DFT results

| Formula | Space group | System | Theory | Remark | Migration barrier in all three dimensions [eV] | E_saddle,max (solute hops) − E_min (solute–vacancy pair) [eV] |
|---|---|---|---|---|---|---|
| rhodium aluminide | Pm-3m | Sc diffusing by the vacancy mechanism, on the Al sublattice, in a pair with one Al vacancy | PBEsol on r²SCAN geometries | not checked against measurements; activation energies built on it missed their lab check | 2.23 | 2.23 |